Computed values

| Crystal | Space group | Theory | Result |
|---|---|---|---|
| Pt3BBi | C2/m | r2SCAN | free-carrier plasma energy without interband screening 4.33 eV; minimum principal-axis bare plasma energy ħω_p,min 4.00 eV; lowest plasmon frequency 17.08 eV; solar energy absorption of an opaque layer 38 %; daylight transmittance of a 10 nm film 19 %; spectral extent of optical hyperbolicity 0.00 eV |
| Li2 O4 Si1 Sr1 | No. 152 | r2SCAN | modulus of rigidity 61.6 GPa; E 152 GPa; transverse contraction ratio 0.24; ρ_calc 3.56 g/cc; bulk modulus 95.8 GPa; Ranganathan–Ostoja-Starzewski anisotropy index 0.11 |
| Pd4Cu4Au intermetallic | No. 139 | r2SCAN | bulk elastic modulus 171 GPa |
| Hf12In3Al intermetallic | No. 123 | r2SCAN | imaginary part of the interband dielectric function at 0.5 eV 58; imaginary part of the interband dielectric function at 0.75 eV 55; imaginary part of the interband dielectric function at 1 eV 56; imaginary part of the interband dielectric function at 1.25 eV 43; imaginary part of the interband dielectric function at 1.5 eV 31; imaginary part of the interband dielectric function at 2 eV 23 |